Computed values

* 180° domain wall of (010) orientation in HfO2 in its polar orthorhombic Pca2_1 structure, with the tetragonal pattern kept and the polar layers shifted by half a cell, strained across the polar axis by +3% along a and 0% along b: r2SCAN+rVV10 ⟨d(Hf)⟩ in the domain interior 2.160 Å, d_mean(Hf) at the domain wall 2.140 Å, mean Hf bond length at the transition state for domain-wall motion 2.203 Å